First-principles data

rhombohedral MnGeSe$_3$ (R$\bar{3}$); r2SCAN+SOC; μ$_{orb}$ of Mn (spins ∥ c): 0.012 μB; μ$_{orb}$ of Se (spins ∥ c): 0.007 μB; orbital magnetic moment of manganese with spins along the a axis: 0.026 μB; orbital magnetic moment of selenium with spins along the a axis: 0.016 μB
orthorhombic FrCuPuS$_3$ (Cmcm); r2SCAN+rVV10 shifted to the HSE06 gap; α$_{dir}$(589 nm): 17 per μm
monoclinic SrMg$_2$Al$_2$N$_4$ (Cm); r²SCAN (remark: signs depend on the cell's orientation); 23 component of the linear electro-optic tensor r: 0.28 pm/V; 42 component of the linear electro-optic tensor r: 0.04 pm/V
monoclinic Ca$_3$TaO$_6$ (C2/m); HSE; calculated band-gap energy: 0.1 eV
monoclinic CdSnSbP (Cc), Nb-on-Sn substitution; DD-RSH-CAM; donor level (+/0) above E$_v$: 0.02 eV; donor level (+/0) below E$_c$: 0.56 eV
monoclinic Li$_2$PaSnSe$_4$ (P2/m); r²SCAN; protactinium 6d occupation number per atom: 2.4; protactinium 5f occupation number per atom: 1.8; DOS-weighted average of E − E$_{VBM}$ over occupied Pa 5f states: -0.94 eV; tin 5s occupation number per atom: 1.9; DOS-weighted average of E − E$_{VBM}$ over occupied Sn 5s states: -5.67 eV; tin 5p occupation number per atom: 1.6
Cr2Co3Ni3 (Pmmm); r2SCAN+SOC; μ$_{orb}$ of Cr (spins ∥ c): -0.004 μB; orbital magnetic moment of chromium with spins along the a axis: -0.002 μB
orthorhombic YAuTe$_2$ (Amm2), Mössbauer hyperfine parameters of 197Au; r2SCAN+rVV10; ΔE$_Q$(Au): 0.24 mm/s; V$_{zz}$(Au): 2.19 ×10²¹ V/m²; Au quadrupolar asymmetry parameter η$_Q$: 0.39
rocksalt strontium oxide (Fm$\bar{3}$m), Fe-on-Sr substitution; r2SCAN with HSE06 band edges; triple donor level (3+/2+) above E$_v$: 0.15 eV
orthorhombic Cr$_2$CoIr (Pmm2); r²SCAN; V$_{zz}$(Ir): -9.35 ×10²¹ V/m²; Ir quadrupolar asymmetry parameter η$_Q$: 0.90
monoclinic Fe$_2$Ni$_3$Ir (P2$_1$/m), Mössbauer hyperfine parameters of 193Ir; r²SCAN; ΔE$_Q$(Ir): 0.35 mm/s; V$_{zz}$(Ir): 2.24 ×10²¹ V/m²; Ir quadrupolar asymmetry parameter η$_Q$: 0.36
In$_x$Al$_{1-x}$N (x = 0.375)–In$_x$Ga$_{1-x}$N (x = 0.1875) heterointerface, (10$\bar{1}$0) orientation, at the in-plane lattice constant of In$_{0.1875}$Ga$_{0.8125}$N; HSE06+SOC (remark: the electron barrier from the first layer into the second missed its lab check); conduction band lineup (In$_{0.1875}$Ga$_{0.8125}$N measured from In$_{0.375}$Al$_{0.625}$N): -0.131 eV
tetragonal Ni$_5$Cu$_2$Zn (I4/mmm); r2SCAN+SOC; magnetocrystalline anisotropy constant: -0.19 MJ/m³; magnetocrystalline anisotropy energy: -0.021 meV per magnetic atom
monoclinic ZnBeTe$_2$ (Cm); r2SCAN+rVV10; Te a-axis RMS displacement at 298 K: 0.092 angstrom; rms vibrational amplitude of Te in the b direction at 298 K: 0.095 angstrom; rms displacement of Te along c at 298 K: 0.093 angstrom
monoclinic Y$_2$Cr$_2$C$_3$ (C2/m); r²SCAN; highest spin moment in any atom-centred sphere: 1.60 μB
monoclinic K$_2$NpSnBr$_8$ (P2/m); r2SCAN+rVV10; volume per atom: 37 Å3/atom